{"compound": "intermediate in the aqueous cleavage of the B-O bond of B(OH)2-OSi(OH)3 (a cluster model of borosilicate glass) by F⁻", "system": "2 further explicit waters, etchant at 1 mol/L, associative path; at this point: adduct", "method": "B3LYP-D4/C-PCM", "B-O distance (bond to the leaving group) [Å]": 1.458, "B-F distance (new bond) [Å]": 1.452, "angle between the new bond and the bond to the leaving group [degrees]": 107}
{"compound": "bare rutile SnO2(110)", "system": "ordered monolayer of the phosphonic acid C8H19O3P (R-PO(OH)2 → RPO3H* + H*, R = octyl, H* on a surface anion)", "method": "optB88-vdW on rev-vdW-DF2 geometries", "remark": "this kind of calculation missed its lab check; sensitive to the slab's thickness; at one density or more, not every molecule is bonded to the surface; at one density or more, a proton has passed between the heads, so the equation gives their average form; at one density or more, protons moved, so the layer isn't quite the equation's product", "packing density with the lowest energy per molecule (out of 2.33, 3.11 and 4.66) [molecules/nm²]": 2.33}
{"compound": "Al-Mo compound Al₈Mo₃", "space_group": "C2/m", "system": "C–vacancy complex (Cᵢ–Vac_{Mo}), vacancy on the 4i Mo site, in a hole beside the vacant site, cell with β = 101°", "method": "DFT-PBEsol", "remark": "not checked against measurements", "formation energy relative to that of C's most stable site (extreme Al-rich limit, where a native defect costs no energy) [eV]": 0.41, "formation energy relative to that of C's most stable site (extreme Mo-rich limit, where a native defect costs no energy) [eV]": 2.85, "formation energy relative to that of C's most stable site (chemical potentials midway between their two extremes) [eV]": 1.63}
{"compound": "the reaction Rh(EtCp)(chd)* → Rh(cyclo[C(CHCH3)CHCHCHCH])(chd)* + H* on Rh(211) precovered with 1.1 (EtCp) per nm²", "system": "1.78 nm² cell, chd: 1,3-cyclohexadiene", "method": "optB88-vdW//rev-vdW-DF2", "remark": "the same calculation in rev-vdW-DF2 missed its lab check on clean surfaces' barriers; an adsorbate's ring lies on the surface, and has nearly left its metal; DFT didn't follow the whole path", "activation barrier from the adsorbed reactant [eV]": 0.68}
{"compound": "OH- and H-passivated Si(100)-2×1 (one of each per dimer, OH lining one side of the row and H the other)", "system": "surface O atom (bonded to H and Si, and to Al of the adsorbate; donating an H bond to O; level with the adsorbate-free surface's top heavy atom) beside intact adsorbed AlMeCl2, surface coverage 0.85 nm⁻²", "method": "r2SCAN+rVV10", "remark": "the surface is metastable, as it has a lower form", "bond length O-H [Å]": 0.99, "bond length O-Si [Å]": 1.75, "bond length O-Al (to the adsorbate) [Å]": 1.86, "hydrogen-bond length from H to its acceptor (donated to O) [Å]": 1.83}
{"compound": "aqueous reaction of water with the SiO₂ model cluster SiF₃-OSiH₃ that breaks the Si–O bond", "system": "associative mechanism, in pure water, 2 extra water molecules treated explicitly", "method": "DLPNO-CCSD(T)/CBS//B3LYP-D4 plus ωB97M-V/SMD solvation", "remark": "this method missed its lab check; the change with temperature is unreliable", "log10 of the Eyring rate per bond in s⁻¹ (80 °C, in pure water)": 5.0, "log10 of the Eyring rate per bond in s⁻¹ (160 °C, in pure water)": 4.8}
{"compound": "bixbyite In2O3", "space_group": "Ia-3", "system": "vacancy of In next to interstitial F, on the In site with 6 O neighbours at a mean 2.19 Å, net spin 2 μB at charge 0 and 1 μB at charge -1", "method": "DFT-HSE06", "remark": "the same atoms are lower as another defect; one charge is never the lowest (negative U); the host also self-traps holes; such values missed their lab check", "emission width at 0 K (hole capture at charge -1) [eV]": 0.44}
{"compound": "NiCl2 adsorbed on Al/Ni-terminated NiAl(110) precovered with 7.5 Cl per nm²", "system": "0.94 nm² cell", "method": "RPBE//rev-vdW-DF2", "remark": "the same calculation in rev-vdW-DF2 missed its lab check on clean surfaces; an adsorbed state may be short-lived", "adsorption energy (negative if bound) [eV]": -0.49, "change in adsorption energy from the clean surface (positive if weaker) [eV]": 1.51}
{"compound": "Au diffusion along the coincidence interface of Cu(111) with N-terminated WC-type TaN(0001)", "system": "matched at 4:3 surface cells, rotated by 30°, TaN strained by -0.6% and -0.6%", "method": "DFT-r2SCAN", "remark": "this method missed its lab check; an idealized interface", "energy of the substitutional Au above the most stable state of Au there [eV]": 0.00, "energy of the pair of substitutional Au and a vacancy on Cu sites above the most stable state of Au there [eV]": 0.25}
{"compound": "m-hafnium(IV) oxide", "system": "F–Sr complex (FO–SrHf), charge 0, spin 1/2, on the O site with 3 Hf at a mean 2.08 Å, about C1 symmetry, nucleus: Hf with 7 O at 1.97 to 2.32 Å, 2.1 Å from the atom with the most spin", "method": "r2SCAN on HSE06 geometries", "remark": "this charge is never the stable one; the isotropic part lacks core polarization", "isotropic ¹⁷⁷Hf hyperfine coupling a [MHz]": -20.0, "axial ¹⁷⁷Hf hyperfine coupling b (A∥ = a + 2b) [MHz]": -1.09}
{"compound": "clean Si(001)-2×1, strained by −3.0% in its plane", "system": "neutral Sb atom on Si's site, 2.22 nm² cell", "method": "r2SCAN+rVV10", "mean length of the Sb atom's bonds to the host (in the top atomic layer) [Å]": 2.61, "mean length of the Sb atom's bonds to the host (in the second atomic layer) [Å]": 2.58, "mean length of the Sb atom's bonds to the host (in the third atomic layer (between the dimer rows)) [Å]": 2.56, "mean length of the Sb atom's bonds to the host (in the third atomic layer (under a dimer row)) [Å]": 2.66, "mean length of the Sb atom's bonds to the host (in the fourth atomic layer (between the dimer rows)) [Å]": 2.56, "mean length of the Sb atom's bonds to the host (in the fourth atomic layer (under a dimer row)) [Å]": 2.53}
{"compound": "aqueous-phase oxidation of SiH(OH)₂-H at the Si-H bond by the HO₂⁻ anion", "system": "stepwise oxidative pathway, 1 M etchant, 3 added explicit waters", "method": "ωB97M-V/C-PCM//B3LYP-D4", "remark": "this method missed its lab check; the change with temperature is unreliable; probably too high, as this functional overestimates saddles with a long O-O bond", "log10 of the Eyring rate per bond in s⁻¹ (80 °C, 1 mol/L of etchant)": 3.4}
{"compound": "Pca2₁ Hf₀.₅Zr₀.₅O₂ with 3.12% Zn on cation sites, compensated by vacancies on 1.56% of O sites", "system": "epitaxially strained to the (111) plane of the polar phase at -2% biaxial strain, in its own lowest-energy orientation, single Zr₁₆Hf₁₅ZnO₆₃ SQS", "method": "DFT-PBEsol", "remark": "not checked against measurements", "energy relative to the polar Pca21 film [meV per formula unit]": 0.0}
{"compound": "w-aluminium nitride", "system": "Be-for-Al substitution (BeAl), M_tot = 1 μ_B at q = 0, M_tot = 0 μ_B at q = -1", "method": "DD-r2SCAN", "remark": "such values missed their lab check", "vertical emission energy if radiative (electron capture at charge 0) [eV]": 3.72, "vertical photoionization energy (hole release from charge 0) [eV]": 2.93}
{"compound": "Ru(0001) surface with a 1/4 ML p(2×2) oxygen adlayer in hcp hollow sites", "system": "N atom (bonded to 2 C and Si, and to Ru of the surface) of intact adsorbed SiH2(NEt2)2, surface coverage 0.57 nm⁻²", "method": "RPBE ΔSCF on r2SCAN+rVV10 geometries", "remark": "its lab check passed, but had no case like this; partly dissociated, with a bond stretched by over 18%; at best metastable, as a reacted form is lower; a bond of the surface opens", "core-level N 1s binding energy (from the Fermi level, calibrated to one measured line) [eV]": 398.58}
{"compound": "pristine Au(111)", "system": "ordered monolayer of the phosphonic acid C2H7O3P (R-PO(OH)2 → RPO3H* + ½ H2, R = ethyl), areal density 4.58 nm⁻², 1-molecule supercell", "method": "rev-vdW-DF2", "remark": "this kind of calculation missed its lab check; such changes were mostly too negative; without the herringbone reconstruction", "change in work function on coating [eV]": -1.21}
{"compound": "in-plane C diffusion in the Σ5 (210)/[001] symmetric tilt GB of BCC W", "method": "DFT-r2SCAN", "remark": "this method missed its lab check", "energy of the substitutional C above the most stable state of C there [eV]": 0.26, "energy of the interstitial C above the most stable state of C there [eV]": 0.00}
{"compound": "underdense amorphous InGaZnO₄ of density 5.53 g/cm³", "system": "O atom (neighbours Ga at 1.83 Å (which has 5 O), Zn at 1.96 Å (4 O), Zn at 2.03 Å (4 O), Zn at 2.23 Å (4 O)), non-defective cell, melt-quench realization 5, spectrum broadened by 1 eV, photon energies calibrated using the experimental ZnO peak", "method": "r2SCAN with half a core hole", "remark": "such values missed their lab check; a learned potential made the glass", "onset of the O K-edge absorption (where the cross-section reaches 0.25 Mb) [eV]": 532.41, "centroid of the O K-edge absorption (over 528 to 548 eV) [eV]": 539.02, "peak energy of the O K-edge absorption (the only peak) [eV]": 538.3}
{"compound": "pristine Cu(100)", "system": "surface Cu atom (bonded to H and 8 Cu; level with the adsorbate-free surface's top heavy atom; one of 6 alike) beside the adsorbed product of the step H2 → H* + H* (H2 dissociates at a bond to H), surface coverage 0.99 nm⁻²", "method": "r2SCAN on r2SCAN+rVV10 geometries", "remark": "the product may have lower forms", "Bader charge of Cu (ground state) [e]": 0.05, "Bader charge of Cu (with the core hole, counting its charge) [e]": 0.52, "range of the initial-state Cu 2p3/2 shifts over the like atoms (highest less lowest) [eV]": 0.06}
{"compound": "hydroxylated β-Ga₂O₃(010) surface with 5.8 terminal and 5.8 bridging OH groups per nm²", "system": "S atom (in CH3O3S; bonded to 3 O and C; accepting an H bond from O) of the adsorbed product of the step OH* + MeSO3H → O3SMe* + H2O, surface coverage 0.73 nm⁻²", "method": "HSE06 ΔSCF on r2SCAN+rVV10 geometries", "remark": "its lab check passed, but had no case like this; the product may have lower forms", "core-level S 2p3/2 binding energy (from the vacuum level of the adsorbate-free surface, calibrated to one measured line) [eV]": 173.67}
{"compound": "OH-terminated α-Al₂O₃(0001) with 15.3 bridging OH nm⁻²", "system": "band of the bend of OH bonded to two Al (the highest in wavenumber of 3 such; one mode per cell) at the reacting site before the step O-SiMe3* + AlMe3 → O-AlMe2* + SiMe4 (earlier: SiMe3(NMe2) binds at O-H and loses NMe2 as HNMe2), 1.4 nm² surface cell", "method": "r2SCAN+rVV10", "remark": "not checked against measurements", "infrared intensity (per cell, field normal to the surface) [km/mol]": 67}
{"compound": "Al(C₂H₅)₂Cl/D0_23-ZrAl₃(110) (Al-terminated)", "method": "optB88-vdW//rev-vdW-DF2", "remark": "the same calculation in rev-vdW-DF2 missed its lab check; some starts fell apart, so it may be short-lived", "adsorption energy (negative if bound) [eV]": -1.62, "formation energy (against Al(s), CH4(g), HCl(g) and H2(g)) [eV]": -0.12}
{"compound": "copper dialuminide", "space_group": "I4/mcm", "system": "Ca-for-Cu substitution (CaCu)", "method": "RPBE on r2SCAN geometries", "remark": "not checked against measurements", "solution energy (against bulk Ca and bulk Cu) [eV]": 2.76}
{"compound": "Ge(100)-(2×1)-H phase with all dimers doubly occupied as H–Ge–Ge–H", "system": "band of the symmetric Hf-N stretch of N bonded to two C and Hf (mixed with the rock of CH3 bonded to N; symmetric N-C stretch of CH3 bonded to N; one mode per cell) at the reacting site after the step Ge-H* + Hf(NMe2)4 → Ge-Hf(NMe2)3* + HNMe2, 1.3 nm² surface cell", "method": "DFT-PBEsol", "remark": "not checked against measurements; the product may have lower forms", "infrared intensity (per cell, field normal to the surface) [km/mol]": 3.6}
{"compound": "NiSi2", "space_group": "Fm-3m", "system": "Ag migration by the interstitial mechanism", "method": "optB86b-vdW on r2SCAN geometries", "remark": "not checked against measurements", "migration barrier (in all three dimensions) [eV]": 0.89, "solution energy at the highest saddle (against bulk Ag) [eV]": 4.89}
{"compound": "SiI₂ adsorbed on Si-terminated Mo₃Si(110) precovered with 14.8 N per nm²", "system": "supercell area of 1.35 nm²", "method": "RPBE//rev-vdW-DF2", "remark": "the same calculation in rev-vdW-DF2 missed its lab check on clean surfaces; the surface itself rearranges; the layer rearranges into a lower form than its reference; an adsorbed state may be short-lived; the layer has a lower arrangement that the search missed; may include a further rebuilding of the surface", "change in adsorption energy from the clean surface (positive if weaker) [eV]": 2.38}
{"compound": "single adsorbed iridium atom on (111)-oriented platinum strained 3% in biaxial tension", "method": "r2SCAN+rVV10", "remark": "not checked against measurements; functionals disagree on its spin; the slab's magnetism may be an artefact", "hopping diffusion barrier in the easiest direction [eV]": 0.655, "barrier for exchange with a surface atom [eV]": 0.736}
{"compound": "silicon carbodiimide nitride", "space_group": "Aea2", "system": "Ta-for-C substitution (TaC)", "method": "r2SCAN with HSE06 band edges", "remark": "a charge may not be stable; this method missed its lab check on levels", "zero phonon line (hole capture at charge 0) [eV]": 3.16, "relaxation energy (hole capture at charge 0) [eV]": 1.73, "mean phonon energy (hole capture at charge 0) [meV]": 80, "lower bound on the Huang Rhys factor (hole capture at charge 0)": 21.7, "classical barrier to nonradiative capture (hole capture at charge 0) [eV]": 0.30, "emission width at 300 K (hole capture at charge 0) [eV]": 0.91}
{"compound": "Si0.5Ge0.5(100)-(2×1), with one Cl on each dimer atom", "system": "etch step (*Si)SiCl3 → *SiCl + SiCl2(g) (SiCl2 leaving; once the site has reacted with 2 HCl), at the Si that starts bonded to Cl at 2.04, Cl at 2.04, Cl at 2.04 and Si at 2.38 Å, whose 2.04 Å bond breaks, whose 2.38 Å bond breaks, 1.22 nm² cell", "method": "RPBE//r2SCAN+rVV10", "remark": "not checked against measurements; includes the strain of a crowded layer; may include the relief of strain in an etched pit; one random arrangement of the alloy", "reaction energy (to the adsorbed products, before desorption) [eV]": 0.46}
{"compound": "H diffusion along the Σ9 (114)[11̄0] STGB in fcc Ir", "method": "DFT-PBEsol", "remark": "the same calculation in r2SCAN missed its lab check", "energy of the substitutional H above the most stable state of H there [eV]": 1.05, "energy of the interstitial H above the most stable state of H there [eV]": 0.00}
{"compound": "α-cristobalite SiO2(101) with 4.9 single silanols per nm²", "system": "band of the O-H stretch of hydrogen-bonded OH bonded to Si (one mode per cell) at the reacting site after the step O-H* + Hf(MeCp)2Me(OMe) → O-Hf(MeCp)Me(OMe)* + MeCpH, 1.6 nm² cell", "method": "r2SCAN+rVV10", "remark": "the product may have lower forms", "mean length of the stretching bonds [Å]": 0.987, "Cartesian force constant between the bond's two atoms (along the bond) [eV/Å²]": 37.4, "hydrogen-bond length from H to O [Å]": 1.70}
{"compound": "gaseous Hf(NMe2)2", "system": "name: bis(dimethylamido)hafnium", "method": "binary-encounter-Bethe (BEB) theory on G0W0 levels//ωB97X-D3(BJ)", "remark": "not checked against measurements", "total electron-impact ionization cross section at 50 eV [Å²]": 23.4, "total electron-impact ionization cross section at 70 eV [Å²]": 24.0, "total electron-impact ionization cross section at 100 eV [Å²]": 22.8, "total electron-impact ionization cross section at 200 eV [Å²]": 17.7, "total electron-impact ionization cross section at 500 eV [Å²]": 10.2, "total electron-impact ionization cross section at 1000 eV [Å²]": 6.15}